First-principles data

## Pd2AuBi in Fm-3m
r2SCAN results
4d-projected local density of states at the Fermi level per eV per palladium atom: 0.24
5d-projected local density of states at the Fermi level per eV per gold atom: 0.085
6s-projected local density of states at the Fermi level per eV per bismuth atom: 0.047
6p-projected local density of states at the Fermi level per eV per bismuth atom: 0.43

## K<sub>2</sub>In<sub>3</sub>Cl<sub>8</sub> in No. 12
r2SCAN+rVV10 results
5s-projected local density of states at the Fermi level per eV per indium atom: 0.47
5p-projected local density of states at the Fermi level per eV per indium atom: 0.009
3p-projected local density of states at the Fermi level per eV per chlorine atom: 0.084

## Bi in No. 139
r2SCAN+rVV10 results
6s-projected local density of states at the Fermi level per eV per bismuth atom: 0.038
6p-projected local density of states at the Fermi level per eV per bismuth atom: 0.43

## RhPdP in No. 216
r2SCAN results
4d-projected local density of states at the Fermi level per eV per rhodium atom: 0.63
4d-projected local density of states at the Fermi level per eV per palladium atom: 0.38
3p-projected local density of states at the Fermi level per eV per phosphorus atom: 0.42